DFT results

Q: What does PBEsol give for randomly placed Cr atoms on W sites in cubic W (wolfram) (Im3̄m, #229) (6.0 defects per 100 lattice sites)?
A: The minimum Cr–Cr nearest-neighbor distance is 2.69 Å, the shortest Cr–W distance is 2.63 Å and the minimum W–W nearest-neighbor distance is 2.64 Å.